DFT results

We ran r2SCAN+rVV10 on MgZrSe3 (Imma) and found that its density is 4.61 g/cm³, its energy above competing phases is 44 meV/atom and its cohesive energy is 4.67 eV/atom.

When Rh2CoFe3 (P-3m1, trigonal) is calculated with r2SCAN+rVV10, the formation energy is -0.20 eV per atom.

When LaBiRuO5 (Pbcn) is calculated with r2SCAN+rVV10, the density is 8.45 g/cm³, the energy above competing phases is 28 meV/atom, the cohesive energy is 5.53 eV/atom and the states at Fermi level is 0.14 per eV per atom.

When AlMn8Ti6Hf (Pm-3m, cubic) is calculated with r²SCAN, the volume is 14.9 Å³ per atom.

When the (011) surface of Nb3Fe10Ga7 (Immm) is calculated with r²SCAN, the surface energy is 1.92 J/m².

We ran r2SCAN+rVV10 on MgNi5As4 (P21/m) and found that its density is 7.25 g/cm³, its energy above competing phases is 90 meV/atom, its cohesive energy is 4.16 eV/atom and its states at Fermi level is 0.45 per eV per atom.

We ran r²SCAN on Ag2Ti3Ge3 (Pmmn, orthorhombic) and found that its net magnetic moment is 0.00 μB per atom.

When Zr3Ca5Ge6SiTeO28 (Pm, monoclinic) is calculated with r²SCAN, the density is 5.29 g/cm³.

When NbKO2 (P63/mmc, hexagonal) is calculated with r2SCAN+rVV10, the formation energy is -2.41 eV per atom.

When Nb2TaSe5 (Cmcm, orthorhombic) is calculated with r2SCAN+rVV10, the density is 7.67 g/cm³, the energy above competing phases is 57 meV/atom, the cohesive energy is 5.38 eV/atom and the states at Fermi level is 0.19 per eV per atom.

We ran r2SCAN+U on Li4Mn8Fe3AlO16 (Pmmm) and found that its volume is 9.8 Å³ per atom.

We ran HSE06 fit to orders on Ta4Os4CuNa7O24 (R3, rhombohedral) (transition: Néel) and found that its Curie-Weiss temperature by the fit to orders in HSE06 is -626 K.

When Zn2HfMg (R-3m, rhombohedral) is calculated with r²SCAN (remark: the magnetic order is undecided), the net magnetic moment is 0.00 μB per atom.

We ran r2SCAN+rVV10 on CuGe2Sb2 (P-3m1, trigonal) (spin-paired calculation) and found that its density is 6.28 g/cm³, its cohesive energy is 3.53 eV/atom and its states at Fermi level is 0.173 per eV per atom.

We ran r2SCAN+U+rVV10 on Co2B6O12F3N (P1, triclinic) and found that its volume is 9.9 Å³ per atom.

We ran LAK on CrRuO4 (I41md) and found that its largest atomic moment is 2.24 μB, its magnetisation is 0.00 T, its size of the spin polarisation at Fermi level is 100 % and its lead of parallel spins over the best other order is -108 meV per magnetic atom.